Computed values

| crystal | space group | system | method | remark | result |
|---|---|---|---|---|---|
| monoclinic HfO2 | P21/c | vacancy of O, charge 0, on the O site with 4 Hf at 2.14 to 2.25 Å, atom: Hf with 6 O at 2.04 to 2.23 Å, 2.1 Å from the defect | r2SCAN ΔSCF | such values missed their lab check, which had only other elements; the frozen core may make Hf's shifts 10 to 20% too large | Hf 4f BE shift vs. pristine crystal -0.70 eV; initial-state component of the hafnium 4f XPS chemical shift, referenced to the defect-free host -0.28 eV; final-state contribution to the Hf 4f core-level shift relative to the perfect crystal -0.42 eV |
| free pair of neutral hydrogen and gold atoms | - | lowest electronic state found, relative to the separate atoms | scalar-relativistic Hartree-Fock | not checked against measurements | two-body interaction energy at 0.3 Å separation 525.8 eV; two-body interaction energy at 0.35 Å separation 362.6 eV; two-body interaction energy at 0.4 Å separation 256.5 eV; two-body interaction energy at 0.45 Å separation 184.2 eV; two-body interaction energy at 0.5 Å separation 133.9 eV; two-body interaction energy at 0.6 Å separation 72.68 eV |
| Si(111), with one CH3 on each top Si atom | - | recoil ejection of Si(CH3) from the surface, kick along the outward normal to the group Si(CH3) as a whole, which has 3 Si-Si bonds to the surface and whose Si lies 2.30 Å below the highest atom, 1.15 nm² cell at 0 K | HSE06 on r2SCAN geometries | the same calculation in r2SCAN missed its lab check on differences between elements' cohesive energies | energy required to fully detach neutral Si(CH₃) without re-optimisation of either fragment 6.71 eV |
| Ni3InN | Pm-3m | r2SCAN structure | HSE06 + Boltzmann transport with a constant mean free path | the same calculation in r2SCAN missed its lab check | apparent carrier concentration from the magnitude of the mean Hall coefficient at 295 K 0.935 ×10²² cm⁻³; Hall mobility at 295 K divided by the mean free path in nm 3.23 cm² V⁻¹ s⁻¹ |
| reaction Rh(cyclo[CH2CHCHCHCHCH])(EtCp)* → Rh(EtCp)* + cyclo[CH2CHCHCHCHCH]* on Rh(211) | - | - | optB88-vdW//rev-vdW-DF2 | this method puts whole depositions too far uphill; a bond is so stretched that an adsorbate may be little more than its pieces | ΔEr (each adsorbed species calculated separately) -0.45 eV |
| 4H-SiC(0001̄) with H on all other sites | - | reaction BH2* → BH* + H* (decomposition of an adsorbed fragment; the group's H moves to a surface C atom that is two bonds from its site) at two neighbouring top atoms (C-BH2 and bare C), 0.98 nm² cell | r2SCAN+rVV10 | - | Bader charge of the reacting C atom at the transition state -2.36 e; Bader charge of the reacting B atom at the transition state 1.51 e; Bader charge of the reacting H atom at the transition state -0.05 e |
| one N atom + pristine 1L-WS₂ (1H phase, no substrate) | - | at a site where it displaces an atom of the sheet | r2SCAN+rVV10 | bonds of the sheet break open | vertical distance from the central plane of the sheet 1.14 angstrom; lateral distance from the defect center 1.79 angstrom; shortest distance between the guest N and the S atoms of the sheet 1.66 angstrom; shortest distance between the guest N and the W atoms of the sheet 2.13 angstrom |
| amorphous mixed oxide of indium, gallium and zinc in the atomic proportions 1:1:2 | - | O atom (of a hydroxyl; neighbours Zn at 1.96 Å (which has 3 O), Zn at 1.96 Å (4 O), In at 2.44 Å (6 O); H at 0.997 Å; 1.0 Å from the defect) at an O vacancy holding two H (charge +2; as one H on metal and a hydroxyl; the missing O was bonded to 1 In and 3 Zn; nearest metals Zn at 2.0 Å, Zn at 2.0 Å, In at 2.1 Å, Zn at 2.4 Å and Zn at 3.6 Å) | r2SCAN ΔSCF | a learned potential made the glass; without the cell's charged background, about 0.2 eV higher per unit of positive charge | O 1s XPS binding energy shift vs. the mean over O atoms in the defect-free film 1.93 eV |
| bare monoclinic ZrO2(-111) | - | N atom (in C2H6N; bonded to 2 C, and to 2 Zr of the surface) of the adsorbed product of the step SiMe3(NMe2) → SiMe3* + NMe2*, coverage 0.75 per nm² | r2SCAN ΔSCF on r2SCAN+rVV10 geometries | not checked against measurements; the product may have lower forms | binding-energy offset of the N 1s XPS peak from that of N bonded to 2 C and one Si in gas-phase N-(trimethylsilyl)dimethylamine -1.04 eV; initial-state component of the N 1s chemical shift with respect to N with one Si and 2 C neighbours in N,N-dimethyltrimethylsilylamine vapour 0.86 eV; screening part of the nitrogen 1s core-level shift measured from N with 2 C and one Si as bonded neighbours in SiMe3(NMe2) vapour -1.90 eV |
| gas-phase IrCl(CO)₂ + NH₃ → IrH(NH₂)Cl(CO)₂ oxidative addition transition state | - | singlet path | ωB97X-D3(BJ) | - | breaking N–H bond length 1.66 angstrom; MBO of the breaking N–H bond 0.31; r_Ir–N (forming bond) 2.00 angstrom; Mayer bond order between the bond-forming Ir and N atoms 0.77; r_Ir–H (forming bond) 1.60 angstrom; Mayer bond order between the bond-forming Ir and H atoms 0.71 |
| bare Pd(110) following chlorine adsorption, 1.2 × 10¹⁴ cm⁻² Cl added | - | reaction 1/2 Cl2(g) → Cl(surface), 0.86 nm² cell | RPBE//r2SCAN+rVV10 | r2SCAN+rVV10 missed its lab check; its electronic state is in doubt; r2SCAN+rVV10's magnetism here may be an artefact | average ΔE of reaction over the coverage range from zero to the present coverage -1.54 eV |
| amorphous In-Zn oxide (In:Zn = 2:1) | - | Zn atom (bonded to 4 O; 3.06 Å from the defect) at interstitial H (charge -1; as H on metal; nearest metals In at 1.8 Å, In at 2.1 Å, In at 2.7 Å, Zn at 3.1 Å and Zn at 3.4 Å) | HSE06 on r2SCAN geometries | such values missed their lab check; a learned potential made the glass; usually not the lowest form at this charge | ⁶⁷Zn quadrupole coupling constant (C_Q) 20.7 MHz |
| the reaction MoCp(CO)2(NO)* → Mo(CO)2(NO)* + (Cp)* on Mo(321) precovered with 1.8 (Cp) per nm² | - | 1.67 nm² cell | r2SCAN+rVV10//rev-vdW-DF2 | the same calculation in rev-vdW-DF2 missed its lab check on clean surfaces' barriers; the barrier may be far too high, as the path may not begin at the reactant's lowest pose | energy of the activated complex relative to the reactant in the gas phase -4.76 eV |
| α-cristobalite SiO2(101) with 4.9 single silanols per nm² | - | etch step (*O)3Zr(OH) + HF(g) + H2O(g) → (*O)3ZrF + H2O(g) + H2O(g) (HF replacing OH, with H2O as the proton's relay; Zr in place of the reacting Si atom), 1.63 nm² cell | r2SCAN+rVV10 | this method missed its lab check on barriers; a barrierless path may exist; a higher saddle may lie on the way; the saddle covers only a later part of the step; the saddle covers only part of the step; the saddle may be that of another motion | reverse activation energy relative to the adsorbed products 0.04 eV |
| bare GaN(0001̄)-2×2 surface with Ga adatoms | - | reaction N2H4(g) → NH2* + NH2* (dissociative adsorption; NH2 goes to the N rest atom and NH2 to the Ga adatom) at an adatom and the nearest rest atom (bare Ga and bare N), 1.05 nm² cell | RPBE//r2SCAN+rVV10 | r2SCAN+rVV10 missed its lab check on barriers | forward reaction barrier from the adsorbed state 1.22 eV; TS energy vs. separated reactants 0.15 eV; energy barrier of the reverse step 2.32 eV |
| the gas-phase dissociative electron attachment e⁻ + CoCp(OH2) → Co(OH2) + Cp⁻ | - | - | r2SCAN-D4//ωB97X-D3(BJ) | not checked against measurements | thermodynamic threshold energy at 0 K 1.63 eV |